[r²SCAN+rVV10] Ba4S3O [C2/m, #12]: cell volume per atom = 29 Å3/atom
[optB88-vdW] CaAuZn2Sn [I4mm]: cell volume per atom = 22 Å3/atom
[r²SCAN+rVV10] CrCuTe4 [P2/m, #10], +1.5% (100) biaxial strain: cell volume per atom = 27 Å3/atom
[r2SCAN meta-GGA] Ba2Bi2O2TeS2 [C2/m, #12]: cell volume per atom = 28 Å3/atom
[r2SCAN meta-GGA] Cu2AgAl3 [P4/mmm, #123]: cell volume per atom = 14 Å3/atom
[DFT (PBEsol)] LaAg2GeSi [I4mm, #107]: cell volume per atom = 20 Å3/atom
[DFT (PBEsol)] Zn4SSe3 [I-42m, #121]: cell volume per atom = 22 Å3/atom
[HSE06 hybrid DFT] Zr3VP4 [P3m1, #156]: cell volume per atom = 17 Å3/atom
[rVV10] GeClBr [Pnma]: cell volume per atom = 27 Å3/atom
[PET-OMAD-S (machine-learned potential)] GaB2As3 [I-4m2, #119]: cell volume per atom = 16 Å3/atom
[AM05] La2OCl [R-3m]: cell volume per atom = 20 Å3/atom
[HISS] YPdP [P63/mmc, #194], +3% (0001) biaxial strain: cell volume per atom = 19 Å3/atom
[DFT-LDA] GaAl3Sb4 [R3m]: cell volume per atom = 28 Å3/atom
[DFT (PBEsol)] BaLaIr [P3m1]: cell volume per atom = 36 Å3/atom
[MS-B86bl] HgCd3STe3 [P3m1]: cell volume per atom = 33 Å3/atom
[r2SCAN meta-GGA] GeSi5C5Sn [P3m1, #156], -0.8% (0001) biaxial strain: cell volume per atom = 12 Å3/atom